* N3P3Rb2 in Fmmm, no. 69: DFT (LDA) (remark: doubtful: it relaxed to a cell whose proportions differ from the given one's by over 8%) cell volume per atom 22 Å³ per atom
* O6PbRuTe in P312, no. 149, (0001) plane strained biaxially by +1%: DFT-HSE06 cell volume per atom 14 Å³ per atom